DFT results

silver copper oxide (AgCuO) [Cmme], uniaxial [001] strain of +2% by DFT-PBEsol → volume 14.7 Å³ per atom
barium strontium titanium oxide (BaSr$_2$Ti$_3$O$_9$) [P4/mmm] by DFT-PBEsol → average electron effective mass 0.55 m₀
Na$_3$Bi$_2$ intermetallic [C2/c], uniaxial [100] strain of -1.2% by SevenNet-l3i5 (machine-learned potential) → volume 31.6 Å³ per atom
A15 Mo3Pt [Pm-3n], +2% biaxial strain in the (111) plane, other dimensions held by DFT-PBE (remark: doubtful: the average over energy may be far from the value at the Fermi level itself, and can even change the other way) → density of states N(E) averaged over approximately E$_F$ ± 0.2 eV 1.127 states/eV per atom
Ge$_5$O$_6$ [P2$_1$/c] by rev-vdW-DF2 → harmonic average of the effective mass of holes over crystal directions 0.987 m₀
molybdenum nitride (Mo$_4$N$_3$) [I4/mmm] by DFT-PBE (remark: doubtful: it includes the strain energy of another functional's geometry) → formation energy per atom -0.34 eV per atom
ordered Cd$_2$Ge$_{0.5}$Si$_{0.5}$O$_4$ [P3m1] by DFT (LDA) (remark: doubtful: it includes the strain energy of another functional's geometry) → formation energy per atom -1.70 eV per atom
TaW3Se5Te3 [Pm], +1.5% uniaxial strain along [100] by PBE+D3(BJ) (remark: doubtful: the cell may not be fully relaxed) → volume 22.1 Å³ per atom
ordered K$_{1.5}$Na$_{1.5}$Cu$_3$As$_2$ [Cm] by DFT-HSE06 → calculated energy gap 1.52 eV
ordered Mg$_{0.5}$Hg$_{0.5}$Se [R-3m] by DFT-PBEsol (remark: doubtful) → density of states N(E) averaged over approximately E$_F$ ± 0.2 eV 0.208 states/eV per atom
copper indium aluminum oxide (Cu$_3$In$_2$AlO$_6$) [C2/m] by DFT-PBE → shortest In–neighbor distance in the first coordination shell 2.185 Å, d$_{max}$ from In to its first coordination shell 2.211 Å
ordered In$_{0.25}$Ga$_{0.5}$Al$_{0.25}$P [Pm], uniaxial [001] strain of +2% by GFN1-xTB (tight binding) → energy relative to the unstrained structure 2.717 meV per atom, uniaxial stress (tension positive) 1.933 GPa